First-principles data

1. monoclinic fergusonite LuNbO4, Sr-for-Lu substitution (SrLu), on 1 of 4 sublattice sites: r²SCAN substitution energy E_sub 4.64 eV
2. orthorhombic LaTaO4 [Cmc2_1, no. 36], Sb-for-Ta substitution (SbTa), on 1 of 4 sublattice sites: HSE06 substitution energy E_sub 5.63 eV
3. mitrofanovite Pt3Te4, I-for-Te substitution (ITe) (site 1 of 2), on 1 of 16 sublattice sites: PBEsol substitution energy E_sub 0.40 eV
4. AuCu I, Mo-for-Cu substitution (MoCu), on 1 of 16 sublattice sites: HSE06 substitution energy E_sub 2.56 eV
5. Cd3Hg2Zn2S7 [Cm], Bi substituting for Hg (site 1 of 2), 1 in 6: r2SCAN+SOC (remark: doubtful: it includes the strain energy of another functional's geometry) substitution energy E_sub 1.50 eV
6. SnBi4S7 [P-3m1], Cl substituting for S (site 2 of 4), 1 in 21: rVV10 (remark: doubtful) substitution energy E_sub -0.35 eV
7. two-layer pseudowollastonite (CaSiO3) [C2/c], Sb substituting for Si (site 1 of 2), 1 in 6: r2SCAN+rVV10 (remark: doubtful: it includes the strain energy of another functional's geometry) substitution energy E_sub 6.76 eV
8. tetragonal TiS2 [I4_1/amd, no. 141], C-for-S substitution (CS), on 1 of 16 sublattice sites: LDA (remark: doubtful: it includes the strain energy of another functional's geometry) substitution energy E_sub 4.91 eV